Calculated properties

At the r2SCAN-D4//ωB97X-D3(BJ) level, the process NbH(g) + e⁻ → Nb⁺(g) + H(g) + 2e⁻ (remark: not checked against measurements; an atom's spin-orbit lowering may be too small) shows a thermochemical onset at 0 K of 9.67 eV.
According to GGA-PBEsol, the band of the scissor of PH2 bonded to Si (one mode per cell) at the reacting site after the step PH3(g) → PH2* + H* (at an adatom and the nearest rest atom (bare Si and bare Si)) on clean Si(111)-2×2 with adatoms (1.5 nm² cell) (remark: not checked against measurements; the product may have lower forms) has an absolute IR intensity A per cell (E-field perpendicular to the surface) of 0.8 km/mol.
At the HSE level, V_O in the a-HfO2/W(110) stack (two W(110) electrodes, O excess of 6.2 nm⁻²) (3.6 Å from the electrode's outer plane at interface 2, in the amorphous HfO2, at a site bonded to 4 Hf, 8.8×10¹³ per cm²) (remark: one site in one model; not checked against measurements) shows a defect formation energy, EF set by the metal electrode, μ from the total energy of the O2 molecule of 6.23 eV, an O scavenging energy, site to electrode interstitial (negative if favorable) of 6.81 eV and an energy to move O from this site to the nearer interface (negative if favorable) of 2.23 eV.
At the rev-vdW-DF2 on r2SCAN+rVV10 geometries level, the reaction Si-N + H2S → Si-SH + H-N of one molecule with one Si-N bond in amorphous phase of Si3N4 (at one 1.74 Å bond picked as typical, with the attacked Si bonded to 4 N, and the leaving N to 3 Si at angles of 109° and 130° to the bond) (remark: barely checked against measurements; a learned potential made the glass; other bonds change too; probably about 0.2 eV too low, to judge by coupled cluster on molecules; the attacked bond doesn't fully break) shows an ETS (vs. free gas + empty glass) of 4.33 eV.